cubic BP by r²SCAN => calculated electronic band gap 1.41 eV; vs observed: band gap 2.0 eV (adamantine, 300 K)
BaCa2Si3O9 in P-1, O vacancy, site 2i at 0.23 0.6 0.88 by DD-RSH-CAM => trap level E_t − E_v (2+/0) 4.26 eV, trap depth E_c − E_t (2+/0) 4.43 eV, trap level E_t − E_v (0/-) 7.93 eV, trap depth E_c − E_t (0/-) 0.76 eV, trap level E_t − E_v (-/2-) 8.59 eV, trap depth E_c − E_t (-/2-) 0.10 eV
pseudowollastonite-type BaGeO3, La substitutional on Ba (LaBa), site 8f at 0.09 0.24 0.5 by r2SCAN with HSE06 band edges => number of unpaired electrons (q = +1) 0.00, number of unpaired electrons (q = 0) 1, number of unpaired electrons (q = -1) 0.00
Li1 S2 Tl3 in C2/m by r2SCAN+rVV10 => energy cost of exfoliation per unit area (ΔE_exf) 22.0 meV/Å², layer exfoliation energy (ΔE_exf) 71 meV atom⁻¹, monolayer IP 4.88 eV